[HSE06] HgCdAsBr (Pmma): calculated least direct gap = 1.99 eV
[r²SCAN] PtSc2N2 (I4/mmm): phonon-limited resistivity at 300 K along the best direction = 7.16 μΩ cm, ratio of the highest to the lowest resistivity by direction = 6.13, phonon-limited resistivity at 77 K by Ziman's formula in r2SCAN = 1.45 μΩ cm, rise of the phonon-limited resistivity with temperature at 300 K in r2SCAN = 0.40 % per K, Drude lifetime of the electrons at 300 K in r2SCAN = 54.0 fs, plasma energy in r2SCAN = 3.02 eV
[r²SCAN] Bi2SnTe4 (R-3m): electronic permittivity = 29.45
[HSE06] CsTl2BiF6 (Pmmm): calculated least direct gap = 4.20 eV, density = 6.93 g/cm³, energy above competing phases = 58 meV/atom